First-principles data

Compound & System & Method & Remark & Lowest segregation energy relative to an interstitial site in bulk Al₃Sc (negative = favored) [eV] \\
\hline
interstitial H at the Σ5 (210)[001] symmetric tilt grain boundary in L12 Al3Sc & one solute atom per 1.12 nm² & RPBE & not checked against measurements & -0.45 \\